Calculated properties

LDA predicts that TiSiC2 in Pmc21 (remark: doubtful: it includes the strain energy of another functional's geometry) has an enthalpy of formation of -0.1 eV per atom.
AM05 gives infinite-layer CuSrO₂ (uniaxial [110] strain of +3.6%) a DOS within ~0.2 eV of EF of 0.188 states/eV per atom and a ⟨vF⟩ of 6.542 10⁵ m/s.